First-principles data

crystal	space group	theory	abs(d_33) [pC/N]
SnBaP2Se6	P2_1	r2SCAN+rVV10, for one domain at 0 K	0.0
ScCs3Ge3Cl12	R3m	r2SCAN+rVV10, for one domain at 0 K	13.0
LaThTaO6	P-62c	r2SCAN, for one domain at 0 K	0.0
LiBaVO4 (lithium barium vanadium oxide)	I-4	r2SCAN, for one domain at 0 K	0.0
NaRbSiO3	Pna2_1	r2SCAN, for one domain at 0 K	6.1
TiRb2OCl4	P4mm	r2SCAN+rVV10, for one domain at 0 K	23.8
zinc-blende LiF	F-43m	r2SCAN, for one domain at 0 K	0.0
BaCO3	P6_3mc	r2SCAN, for one domain at 0 K	10.2
KIO3	R3c	r2SCAN, for one domain at 0 K	73.6
NaSCN	Pca2_1	PBEsol, for one domain at 0 K	2.8
FrV3O12Te2	P6_3	r2SCAN, for one domain at 0 K	1.1
NaZnP	F-43m	r2SCAN, for one domain at 0 K	0.0
ZrTiO4 (zirconium titanium oxide)	Pca2_1	LDA, for one domain at 0 K	0.0
NaBaCoH6 (sodium barium cobalt hydride)	P6_3mc	r2SCAN, for one domain at 0 K	17.5
CsNaLi3Cl5 (cesium sodium lithium chloride)	Pmc2_1	r2SCAN, for one domain at 0 K	2.2
NaLiBr2 (sodium lithium bromide)	Pmn2_1	r2SCAN, for one domain at 0 K	40.1